Crystal, Symmetry, Method, Atomic volume [Å³/atom]
Ni2AuAgSn4, "P2/m, monoclinic", DFT (PBEsol), 19.3